Calculated properties

Calculations on an O atom (neighbours Ga at 1.86 Å (which has 4 O), Ga at 1.90 Å (4 O), In at 2.18 Å (5 O); 2.46 Å from the defect) at an O vacancy (charge 0; the missing O was bonded to 3 In; nearest metals In at 1.6 Å, In at 2.0 Å, In at 2.2 Å, Ga at 3.0 Å and Zn at 3.2 Å) in amorphous In-Ga-Zn oxide (In:Ga:Zn = 4:2:3) (1 eV broadening, energy scale calibrated to ZnO's measured peak) with r2SCAN with a full core hole (remark: not checked against measurements; a learned potential made the glass) yield a peak cross-section of the O K-edge absorption (1st of 2 peaks) of 1.05 Mb and a peak cross-section of the O K-edge absorption (2nd of 2 peaks) of 1.00 Mb.